Simulation summary

r2SCAN+rVV10//rev-vdW-DF2 predicts that HF adsorbed on the Si-terminated TaSi2(10-12) surface pre-covered by 19.6 F nm⁻² (slab area 1.53 × 10⁻¹⁴ cm² per cell) (remark: the same calculation in rev-vdW-DF2 missed its lab check on clean surfaces; the surface itself rearranges; the layer rearranges into a lower form than its reference; the layer has a lower arrangement that the search missed; may include a further rebuilding of the surface; it binds differently on the clean surface) has a change in adsorption energy from the clean surface (positive if weaker) of -0.54 eV.
RPBE ΔSCF on r2SCAN+rVV10 geometries gives a surface Co atom (bonded to 9 Co, and to Cl and Hf of the adsorbate; 0.1 Å above the adsorbate-free surface's top heavy atom; one of 2 alike) beside intact adsorbed HfCp2Cl2 on clean (0001) surface of cobalt (1.19 nm⁻² coverage) (remark: its lab check passed, but had no case like this; its calibration, in a metal, may not carry over; about the mean of a spin-split line) a core-level Co 2p3/2 binding energy (from the Fermi level, calibrated to one measured line) of 778.10 eV.